DFT results

H in the asymmetric (10 6̄ 4̄ 1)/(8 6̄ 2̄ 9̄) boundary of a 70°-misoriented hcp Ru bicrystal, energetically lowest configuration sampled, 1.99 solute atoms per square nanometre / r2SCAN (remark: not checked against measurements) / Ē_seg per solute atom from the most stable bulk Ru site, negative if bound -0.41 eV